Simulation summary

At the r2SCAN level, an O atom (bonded to 2 Ga and 1 Zn; 2.92 Å from the defect) at interstitial H (charge -1; as H on metal; nearest metals Ga at 1.6 Å, Zn at 1.9 Å, Ga at 3.0 Å, Ga at 3.3 Å and Ga at 3.6 Å) in a-GaZnO (Ga:Zn = 2:1) (remark: not checked against measurements; a learned potential made the glass; usually not the lowest form at this charge; includes a lasting rearrangement of the glass; without the cell's charged background, about 0.2 eV higher per unit of positive charge; with the core hole its sign may differ) shows an initial-state contribution to the O 1s binding energy shift from the average over O atoms in the defect-free film of 0.06 eV and an initial-state oxygen 1s core-electron binding energy minus that of the same atom without the defect of 0.17 eV.
At the transition-state theory with Eckart tunneling on r2SCAN-D4//ωB97X-D3(BJ) level, the gas-phase ligand exchange WO2Cl2 + (CH3)3CNH2 → WO2((CH3)3CNH)Cl + HCl (remark: the same calculation in ωB97M-V missed its lab check on rates) shows a log10 k at 100 °C (high-pressure limit, k in cm³ molecule⁻¹ s⁻¹) of -19.1, a log10 k at 200 °C (high-pressure limit, k in cm³ molecule⁻¹ s⁻¹) of -18.3, a log10 k at 300 °C (high-pressure limit, k in cm³ molecule⁻¹ s⁻¹) of -17.8 and a log10 k at 400 °C (high-pressure limit, k in cm³ molecule⁻¹ s⁻¹) of -17.5.
According to HSE06, the point defect C_O in rutile SnO2 (space group P42/mnm) (total magnetic moment 0 μB for q = +4 and 1 μB for q = +3, metastable configuration at q = +3) (remark: it has rearranged away from the named sites; one charge is never the lowest (negative U); the same atoms are lower as another defect; an unsure charge correction; from an extrapolated curve; such barriers missed their lab check, and real ones can be far lower) has a classical electron trapping barrier from configuration-coordinate potential energy curves, defect charge +4 before capture of 0.02 eV, a Marcus barrier for conduction-band electron capture by the +4 charge state of 0.03 eV and a Marcus activation energy for hole capture by the defect in charge state +3 of 0.68 eV.
At the HSE06 on r2SCAN geometries level, an O atom (bonded to 1 In, 1 Ga and 1 Zn; 3.88 Å from the defect) at an O vacancy (charge +2; the missing O was bonded to 1 In, 2 Ga and 1 Zn; nearest metals In at 1.9 Å, Ga at 2.2 Å, Zn at 2.2 Å, Ga at 2.3 Å and Zn at 2.9 Å) in amorphous In-Ga-Zn oxide (In:Ga:Zn = 2:1:1) (remark: such values missed their lab check; a learned potential made the glass) shows a ¹⁷O NMR quadrupolar coupling parameter C_Q of 4.66 MHz.
According to r2SCAN+rVV10, the reaction Al* + 3 HCl(g) + DME(g) → Al vacancy holding 3 H + AlCl3(DME)(g) (DME = 1,2-dimethoxyethane) at a top Al atom (originally bonded to 3 O) on bare α-Al2O3(0001) (1.37 nm² cell) (remark: not checked against measurements) has an energy change of the overall reaction per etched atom of -2.86 eV.
At the rev-vdW-DF2//r2SCAN+rVV10 level, AlEt3 adsorbed on fluorinated bixbyite Y2O3(111), with 3.1 bridging F per nm² (coverage 0.52 per nm², intact) (remark: not checked against measurements; counts from the monomer, though the vapour can be largely dimers) shows an energy of adsorption, negative when adsorption is favorable of -2.27 eV.
According to HSE06, Ga_Si-Au_Si in diamond cubic Si (space group Fd-3m) (charge +1, spin 1/2, about Cs symmetry, nucleus: Si with 4 Si at 2.35 to 2.36 Å, 3.75 Å from the atom with the most spin, mean of 2 alike) has an atomic spin population (Voronoi partitioning) of 0.030 electrons, a N_s↑ − N_s↓ in the atom's PAW sphere of 0.002 electrons, a l = 1 component of the spin population in the atom's PAW sphere of 0.013 electrons and a d-orbital spin population in the atom's PAW sphere of 0.001 electrons.
According to r2SCAN-D4/SMD//B3LYP-D4, attack of H2O2 on the oxidized titanium nitride surface model TiF3-NHTi(OH)3 in water that cleaves Ti–N and leaves O–O intact (1 M etchant, 3 more waters treated explicitly, bond from the metal to the incoming group forms first) (remark: this method missed its lab check; includes the metal's uptake of water; the metal may hold too few waters; forms with a further bridge, which can be much lower, were left out) has a ΔG(separated reactants → reactant complex) at 25 °C of -86.6 kJ/mol, a ΔG of TS1 for Ti-O bond formation at 25 °C with respect to the separate reactants of -57.7 kJ/mol, a G(first intermediate) − G(separated reactants) at 25 °C (intermediate with the bond intact and a new non-water group on the metal) of -75.1 kJ/mol, a ΔG of TS2 vs. separated reactants (H transfer, 25 °C) of -82.8 kJ/mol, a G_rel of intermediate 2 after coordination of a new non-water ligand to the metal and before bond cleavage (25 °C, reference: separated reactants) of -94.7 kJ/mol and a ΔG(TS3, H transfer) vs. separated reactants at 25 °C of -93.6 kJ/mol.
According to r2SCAN, an O atom (bonded to 3 In and 1 Ga; 3.65 Å from the defect) at an O vacancy (charge 0; the missing O was bonded to 3 In and 1 Ga; nearest metals In at 1.9 Å, In at 2.1 Å, In at 2.4 Å, Ga at 2.4 Å and Ga at 3.7 Å) in amorphous In-Ga-Zn-O (In:Ga:Zn = 3:2:1) (remark: not checked against measurements; a learned potential made the glass; it may ionize in a larger cell; with the core hole its sign may differ) has an initial-state contribution to the O 1s binding energy shift from the average over O atoms in the defect-free film of 0.11 eV and an initial-state oxygen 1s core-electron binding energy minus that of the same atom without the defect of -0.26 eV.
At the rev-vdW-DF2 level, CH2CHCH2-precovered Rh(111) (3.0 CH2CHCH2 per nm²) with adsorbed CH3CH2O (1.01 nm² of surface per periodic cell) shows a nearest-neighbour O_ads–Rh_surf distance of 2.12 angstrom, a longest C–H bond in the adsorbed species of 1.12 angstrom, a C-C bond length of the adsorbed species of 1.51 angstrom and a length of the C–O bond in the adsorbed state of 1.43 angstrom.
According to HSE06, V_Zn-S_O in wurtzite ZnO (space group P63mc) (charge -1, spin 1/2, about Cs symmetry, nucleus: O with 4 Zn at 1.96 to 1.99 Å, 3.59 Å from the atom with the most spin, mean of 2 alike) (remark: this charge is never the stable one) has an isotropic hyperfine parameter a for ¹⁷O of -4.34 MHz, an axial component of the ¹⁷O hyperfine tensor, (A∥ − A_iso)/2 of -3.89 MHz, an electric quadrupole interaction constant eQV_zz/h of O-17 of -0.47 MHz, a η_Q of 0.58, an atomic spin population (Voronoi partitioning) of 0.022 electrons and a N_s↑ − N_s↓ in the atom's PAW sphere of 0.001 electrons.
At the BEEF-vdW on rev-vdW-DF2 geometries level, an ordered monolayer of the carboxylic acid C13H26O2 (R-COOH → RCOO* + ½ H2, R = dodecyl) on bare (10-10)-oriented ruthenium surface (remark: this kind of calculation missed its lab check) shows a surface coverage giving the lowest energy per molecule, out of 3.49 and 4.36 of 4.36 molecules/nm².